Computed values

crystal  case  method  remark  result
Si_Hf near the a-HfO2/a-SiO2 interface  0.3 Å from interface 2 in a-HfO2, coordinated by 7 O  HISS  one site in one model; a metastable level in HSE06; the glass itself may hold the carrier; not converged with the cell's size; the same calculation in HSE06 missed its lab check  transition level above valence band of amorphous HfO2 (+1/0) 0.92 eV; transition level above valence band of amorphous HfO2 (0/-1) 6.06 eV
Al_Hf near the a-HfO2/a-Al2O3 interface  1.1 Å from interface 2 in a-HfO2, coordinated by 6 O  TASK  one site in one model; a metastable level in HSE06; the glass itself may hold the carrier; the same calculation in HSE06 missed its lab check  transition level above valence band of amorphous HfO2 (0/-1) 0.42 eV